DFT results

Q: What does r²SCAN give for Cu2Ge2WSe4S4 (space group P-42m)?
A: The ρ is 4.66 g/cc, the energy above the convex hull of competing phases is 60 meV per atom and the cohesive energy (E_coh) is 3.91 eV/atom.

Q: What does r²SCAN give for SrBe2N2 (space group I4/mcm)?
A: The ρ is 3.74 g/cc, the energy above the convex hull of competing phases is -124 meV per atom and the cohesive energy (E_coh) is 5.01 eV/atom.